Q: What does GGA-PBEsol give for SrHfTa$_2$O$_8$ (No. 8)?
A: The mean electron mass is 1.02 m_e.

Task: estimate the r2SCAN+rVV10 result for AlN (No. 194).
Answer: mean electron mass 0.31 m_e

Task: estimate the GGA-PBEsol result for Cs$_2$NaInCl$_6$ (No. 225) (-0.8% biaxial strain in the (001) plane).
Answer: mean electron mass 0.42 m_e

Task: estimate the GFN1-xTB (tight binding) result for ordered WSe$_{1.75}$Te$_{0.25}$ (No. 156) (-1.5% biaxial strain in the (0001) plane).
Answer: mean electron mass 0.49 m_e

Task: estimate the GGA-PBEsol result for Pb2ZrSnO6 (Pmm2) (+1.5% uniaxial strain along [100]).
Answer: mean electron mass 0.34 m_e

Q: What does PBE+D3(BJ) give for ordered SnS$_{1.25}$Se$_{0.75}$ (No. 156) (+2% biaxial strain in the (0001) plane)?
A: The mean electron mass is 0.34 m_e.

Task: estimate the GGA-PBEsol result for In$_2$Al$_3$P$_3$As$_2$ (No. 160) (+2.4% biaxial strain in the (0001) plane).
Answer: mean electron mass 0.10 m_e

Task: estimate the r2SCAN+rVV10 result for Ba3Mn2O8 (R-3m) (+1.5% uniaxial strain along [0001]).
Answer: mean electron mass 1.69 m_e

Q: What does LDA give for Ge$_2$Ga$_2$O$_5$ (No. 164) (at 0.5 GPa)?
A: The mean electron mass is 0.96 m_e.

Task: estimate the LDA result for SnHf$_3$O$_8$ (No. 156) (+0.8% biaxial strain in the (0001) plane).
Answer: mean electron mass 1.09 m_e

Task: estimate the r²SCAN result for kappa-Al$_2$O$_3$ (+1% biaxial strain in the (001) plane).
Answer: mean electron mass 0.38 m_e

Q: What does r²SCAN give for GeSiN$_2$O (No. 8)?
A: The mean electron mass is 0.40 m_e.